Calculated properties

compound  symmetry  method  hole density-of-states effective mass (HSE06 bands) [m₀]  μ(m*_DOS/m0)^(3/2) for electrons [cm²/(V s)]
monoclinic Al₂GaInO₆  C2/c, No. 15  PBEsol, with HSE06's band energies  3.14  26